Calculated properties

Ir7Co (Fm-3m), Cu substituting for Co, 1 in 4 | DFT-PBEsol | substitution energy: 0.3 eV
Sr2AuAg3Al4 (No. 21), In atom occupying an Al lattice site (In_{Al}) (site 2 of 3), 1 out of 12 | mBEEF (remark: doubtful: it includes the strain energy of another functional's geometry) | substitution energy: -0.1 eV
BeCdSn2As4 (No. 82), Si atom occupying a Sn lattice site (Si_{Sn}) (site 2 of 2), 1 out of 8 | hybrid DFT (HSE06) (remark: doubtful: it includes the strain energy of another functional's geometry) | substitution energy: 0.0 eV
kesterite Cu2ZnGeS4 (I-4), Cd substituting for Ge, 1 in 4 | AM05 (remark: doubtful: it includes the strain energy of another functional's geometry) | substitution energy: 0.7 eV
TiNi3Si8 (C2/m), Al substituting for Si (site 2 of 4), 1 in 24 | DFT (r2SCAN) | substitution energy: -0.8 eV
La2PtCu3Al4 (No. 115), Cd atom occupying an Al lattice site (Cd_{Al}) (site 2 of 3), 1 out of 16 | DFT-PBEsol | substitution energy: 0.7 eV
ZnHfN2 (P3m1), Ge substituting for N (6-fold site), 1 in 18 | hybrid DFT (HSE06) (remark: doubtful: it includes the strain energy of another functional's geometry) | substitution energy: 4.8 eV
AuAg2S2 (I4/mmm), Se substituting for S, 1 in 10 | r2SCAN+D3(BJ) | substitution energy: 0.2 eV
CaAuAs (P31m), Si substituting for As (next to 3 Au and 6 Ca), 1 in 9 | DFT (LDA) (remark: doubtful: it includes the strain energy of another functional's geometry) | substitution energy: 0.8 eV
fluorite-type CoSi2 (Fm-3m), Pd substituting for Si, 1 in 32 | PET-MAD-S 1.6 (machine-learned potential) | substitution energy: 1.1 eV
TiB (Pnma), Al substituting for B, 1 in 16 | DFT (LDA) (remark: doubtful: it includes the strain energy of another functional's geometry) | substitution energy: 2.9 eV
Sr3NBi (No. 194), O atom occupying a N lattice site (O_{N}), 1 out of 6 | DFT-PBEsol (remark: doubtful) | substitution energy: -3.3 eV
Pd2Cu2Sn (No. 12), Zn atom occupying a Pd lattice site (Zn_{Pd}), 1 out of 12 | DFT (r2SCAN) | substitution energy: 0.5 eV
Ti4O5 (No. 87), Ag atom occupying a Ti lattice site (Ag_{Ti}), 1 out of 16 | PET-MAD-S 1.6 (machine-learned potential) | substitution energy: 4.2 eV
ordered Cs0.75Rb0.25Br (No. 139), Ba atom occupying a Rb lattice site (Ba_{Rb}), 1 out of 5 | DFT-PBEsol (remark: doubtful) | substitution energy: 0.6 eV
scheelite lutetium vanadate, Ca atom occupying a Lu lattice site (Ca_{Lu}), 1 out of 4 | r2SCAN+D3(BJ) | substitution energy: 4.0 eV
NpB2C (No. 166), P atom occupying a B lattice site (P_{B}), 1 out of 12 | SevenNet-l3i5 (machine-learned potential) | substitution energy: 0.1 eV
SrRh6Ge3Si (P-6m2), In substituting for Si, 1 in 6 | DFT-PBEsol | substitution energy: 3.0 eV
H4CdCN2OCl2 (P-1), Se substituting for Cl (2-fold site), 1 in 8 | MACE-MPA-0 (machine-learned potential) (remark: doubtful: it includes the strain energy of another functional's geometry) | substitution energy: 2.1 eV
Ni5Sb2 (P-1), Sn substituting for Sb (10-fold site), 1 in 8 | rev-vdW-DF2 (remark: doubtful: it includes the strain energy of another functional's geometry) | substitution energy: 0.0 eV
BaYAgTe3 (No. 63), Cs atom occupying a Ba lattice site (Cs_{Ba}), 1 out of 6 | PET-MAD-S 1.6 (machine-learned potential) | substitution energy: 2.0 eV
tantalum monophosphide (No. 109), Mn atom occupying a Ta lattice site (Mn_{Ta}), 1 out of 18 | DFT-PBEsol (remark: doubtful) | substitution energy: 2.0 eV
Ti3WZn2 (No. 123), Ga atom occupying a Zn lattice site (Ga_{Zn}), 1 out of 8 | DFT-PBEsol | substitution energy: -0.8 eV
MgZr4Cu (No. 123), Al atom occupying a Mg lattice site (Al_{Mg}), 1 out of 4 | DFT (r2SCAN) | substitution energy: -0.7 eV